Simulation summary

the aqueous cleavage of the Si-H bond of SiHF2-H by HF, 3 further explicit waters, etchant at 1 mol/L, associative path by PBE0-D3(BJ)/SMD//B3LYP-D4 (remark: this method missed its lab check) => complexation free energy at 25 °C (reactant complex minus separated reactants) 25.3 kJ mol⁻¹, ΔG_TS1 vs. isolated reactants (Si–F bond making plus 2 H transfers, T = 25 °C) 27.6 kJ mol⁻¹, Gibbs free energy of the intermediate (adduct) relative to the separated reactants at 25 °C 9.4 kJ mol⁻¹, free energy of the second transition state (Si–H bond breaking and hydrogen transfer) with respect to the isolated reactants at 25 °C 50.5 kJ mol⁻¹, ΔG of the product complex vs. separated reactants (25 °C) -69.9 kJ mol⁻¹
bare α-Al2O3(0001), ordered monolayer of the alcohol C18H38O (R-OH → RO* + H*, R = octadecyl, H* on a surface anion), 5.11 molecules per nm², 1 per cell by optB88-vdW on rev-vdW-DF2 geometries (remark: not checked against measurements) => per-molecule reaction energy ΔE_r (from the uncoated surface and gaseous reactant, ΔE_r < 0 favorable) -3.71 eV
α-quartz SiO2 (space group P3_221), substitutional Fe on the Si site, charge -1, spin 5/2, about C2 symmetry, nucleus: O with 2 Si at 1.61 to 1.63 Å, 4.31 Å from the atom with the most spin, mean of 2 alike by PBEsol on HSE06 geometries => ¹⁷O isotropic hyperfine coupling constant -0.47 MHz, anisotropic ¹⁷O hyperfine coupling constant b (A∥ = a + 2b) -0.32 MHz, electric quadrupole interaction constant eQV_zz/h of O-17 -4.79 MHz, Voronoi spin population of the atom 0.008 electrons
otherwise unpassivated InN(10-10) surface, reaction Mg(C5H5)2(g) + NH2* → NH(MgC5H5)* + C5H6(g) (exchange with a surface group; the two bonds swap partners) at a surface In atom, a neighbouring N bears H, 1.61 nm² cell by RPBE//r²SCAN+rVV10 (remark: not checked against measurements; the surface rearranged as it relaxed) => overall reaction energy, from separated reactants to separated products 0.10 eV, energy of reaction from isolated reactants to adsorbed products, before any product desorbs 0.14 eV, product desorption energy -0.04 eV
vacancy-compensated Fe-doped Pca2₁ Hf0.5Zr0.5O2, Fe on 6.25% of cation sites and vacancies on 1.56% of O sites, stress-free, one quasi-random Hf15Zr15Fe2O63 cell, uniform polarization reversal through the tetragonal structure by r²SCAN+rVV10 (remark: the tetragonal structure is distorted) => mean anion–cation relative displacement 0.536 Å, Z* of an anion averaged over its travel -1.96 e
non-crystalline In–Ga–Zn oxide with [In]:[Ga]:[Zn] = 2:1:1, O atom (bonded to 3 In; 2.85 Å from the defect) at an O vacancy holding one H (charge +1; as H on metal; the missing O was bonded to 3 In and 1 Zn; nearest metals Zn at 1.9 Å, In at 2.2 Å, In at 2.4 Å, In at 2.6 Å and In at 3.5 Å) by HSE06 on r²SCAN geometries (remark: such values missed their lab check; a learned potential made the glass) => C_Q(¹⁷O) 5.30 MHz
clean Ru(0001) surface, reaction Ti(NMe2)4 → C8H23N4Ti* + H* (by C-H scission; Ti(NMe2)4 = tetrakis(dimethylamido)titanium), 1.01 nm² cell by r²SCAN+rVV10 (remark: crowded by its periodic images) => C–H separation at the saddle point for the bond that breaks 1.52 Å, lower bound on the magnitude of the imaginary vibrational frequency at the transition state 956 1/cm, zero-point energy difference between the transition state and the separated reactants -0.10 eV
zinc-blende SiGe (space group F-43m), P on Ge's site next to a vacancy of Si, an ordered alloy, charge -1, spin 1, about C3v symmetry, nucleus: Ge with 4 Si at 2.40 to 2.41 Å, 4.09 Å from the atom with the most spin, mean of 3 alike by HSE (remark: the ground state is unsure; the isotropic part lacks core polarization) => smallest-magnitude principal value of the ⁷³Ge hyperfine tensor -3.28 MHz, ⁷³Ge A-tensor principal component (second largest in magnitude) -3.39 MHz, ⁷³Ge A-tensor eigenvalue of largest magnitude -5.60 MHz
molecular O2 at an interstitial site in a-In-Ga-O (In:Ga atomic ratio 1:2), at a site beside a void where it rests at charge 0 as a triplet O2 molecule, with O bonded to no metal, and O bonded to no metal, Fermi level at the conduction band minimum, against O2 gas by HSE06 (relaxed in HSE06) (remark: a learned potential made the glass; not checked against measurements, and a related check on crystals missed; without dispersion; one site in one model; includes a lasting rearrangement of the glass) => E^f (q = -2) 0.25 eV
non-crystalline In-Ga oxide of metal composition In:Ga = 1:1, Ga atom (bonded to 5 O at 1.85 to 2.09 Å), defect-free, quenched sample 3 by r²SCAN with semicore states (remark: such values missed their lab check; a learned potential made the glass) => ⁷¹Ga NMR quadrupolar coupling parameter C_Q -20.7 MHz
Gd,Ce-codoped t-ZrO2 (P42/nmc) with 6.25% Gd and 3.12% Ce on the cation sublattice and 1.56% of O sites vacant for charge compensation, stress-free, one quasi-random Zr29Gd2CeO63 cell by GGA-PBEsol (remark: the same calculation in r2SCAN+rVV10 missed its lab check) => mean static k value at fixed strain 43.1, lowest principal static dielectric constant at constant strain 24.7, intermediate principal value of the clamped static dielectric tensor 48.2, maximum principal value of the clamped static dielectric tensor (constant strain) 56.4
clean Co(0001) surface, reaction Ru(tmm)(CO)3 → C7H5O3Ru* + H* (by C-H scission; Ru(tmm)(CO)3 = tricarbonyl(trimethylenemethane)ruthenium) at a full inhibitor layer of acetic acid (bound by AcOH → C2H3O2* + ½ H2; 6.8 per nm²), less one molecule per cell,, 1.47 nm² cell, gas at 10 Pa by transition-state theory on rev-vdW-DF2//r²SCAN+rVV10 (remark: not checked against measurements; an unconfirmed saddle; the inhibitors move aside, over an unknown barrier; the top may be a constrained point on the way into the layer; with estimated vibrations) => Arrhenius activation energy for reaction from the adsorbed state (250 °C) 1.46 eV, lg(k/s⁻¹) for the reaction starting from the adsorbed state, 250 °C -1.8, decadic logarithm of the reverse reaction rate constant, k in s⁻¹, at 250 °C 10.8, log10 of the reactive uptake coefficient at 250 °C -14.6
gas-phase reaction ZnMe(O2CH) → ZnMe + O2CH by r²SCAN-D4//PBE0-D3(BJ) (remark: not checked against measurements) => DH_298 (bond dissociation enthalpy) 407.6 kJ mol⁻¹
gas-phase reaction Ru(C2H5)Cp(CO)2 + cyclo[CH2SiH2CH2SiH2] → Ru(CH2SiH2CH2SiH2CH2CH3)Cp(CO)2, second reactant: a molecular model of a carbosilane ring of two Si; surface modeled: a low-k organosilicate by transition-state theory with Eckart tunneling on r²SCAN-D4//ωB97X-D3(BJ) (remark: not checked against measurements; part of the path wasn't followed, so the barrier may be higher) => log₁₀ of the rate coefficient in cm³ molecule⁻¹ s⁻¹ at 100 °C in the high-pressure limit -45.3, log₁₀ of the rate coefficient in cm³ molecule⁻¹ s⁻¹ at 200 °C in the high-pressure limit -39.0, log₁₀ of the rate coefficient in cm³ molecule⁻¹ s⁻¹ at 300 °C in the high-pressure limit -34.9, log₁₀ of the rate coefficient in cm³ molecule⁻¹ s⁻¹ at 400 °C in the high-pressure limit -32.0
wurtzite BeO (space group P6_3mc), substitutional Co on the Be site by r²SCAN => Bader charge of the Co atom in charge state +1 1.62 e, Bader charge of the Co atom in charge state 0 1.27 e, Bader charge of the Co atom in charge state -1 0.73 e, Bader charge of the Co atom in charge state -2 0.06 e, Bader charge of the Co atom in charge state -3 -0.74 e
protolytic equilibrium [MoF(OH)3(H2O)2] ⇌ [MoF(OH)4(H2O)]⁻ + H⁺ in aqueous medium by PBE0-D3(BJ)/SMD//B3LYP-D4 with 12 explicit outer waters (remark: the same calculation in ωB97M-V/SMD missed its lab check; the method's mean absolute error on like measurements is 2.2 log units) => negative base-10 logarithm of the acid dissociation constant at 25 °C 5.5